AgAuSn8 (No. 21) by hybrid DFT (HSE06) (remark: doubtful: the cell and its end members may not have kept one structure) → energy of mixing from AuSn4 and AgSn4 in the Ccce structure 0.646 meV/atom